Calculated properties

1. tetragonal VNi5In [P4/mmm, tetragonal]: DFT-r2SCAN density of states at the Fermi energy 0.34 per eV per atom
2. triclinic Cs2U2W2O13 [P-1, triclinic]: DFT-r2SCAN bulk modulus B 34 GPa